Q: What does MS-B86bl give for CaNiZnSi2 (#119)?
A: The V/N is 16.4 Å³/atom.

Q: What does r²SCAN give for B2NP (#26)?
A: The formation enthalpy is -0.43 eV per atom.

Task: estimate the SG4 result for ordered Nb0.5Ta0.5B (#26).
Answer: formation enthalpy -0.89 eV per atom

Task: estimate the GGA-PBEsol result for As2O2Te (I4/mmm).
Answer: density of states within about 0.2 eV of the Fermi energy 0.130 states/eV per atom

Task: estimate the LDA result for Au2AgZn (#123).
Answer: min. optical phonon freq. at Γ (imag. as negative) 78.01 cm^-1

Task: estimate the r²SCAN result for In (I4/mmm).
Answer: Fermi velocity averaged over the Fermi surface 16.07 10⁵ m/s

Task: estimate the r²SCAN+SOC result for Ti6C3N2 (#12).
Answer: density of states within about 0.4 eV of the Fermi energy 0.343 states/eV per atom

Q: What does HSE give for Co3V2O8 (#2) (remark: without LO-TO splitting)?
A: The maximum zone-center phonon frequency (no LO-TO splitting) is 925 cm^-1.

Q: What does r²SCAN give for TaVC (#8)?
A: The room-temperature resistivity is 40.8 micro-ohm cm.

Q: What does GGA-PBEsol give for Bi2SO6 (C2/c)?
A: The computed direct gap Eg,dir is 3.004 eV.

Q: What does HSE06+BSE give for ordered Cs0.5Na0.5HI2 (#97)?
A: The refractive index at λ = 589 nm from the Bethe–Salpeter equation is 2.244.

Task: estimate the GGA-PBEsol result for BaPdPt2O6 (#65) (fixed SrPdPt2O6 cell).
Answer: density of states within about 0.2 eV of the Fermi energy 0.231 states/eV per atom